gaseous WCl5(OtBu), name: (tert-butoxo)pentachlorotungsten by binary-encounter-Bethe (BEB) theory on Hartree-Fock orbitals with an ωB97M-V threshold (remark: not checked against measurements) -> peak total electron-impact ionisation cross-section 30.2 Å², energy of the electron-impact ionisation cross-section maximum 76 eV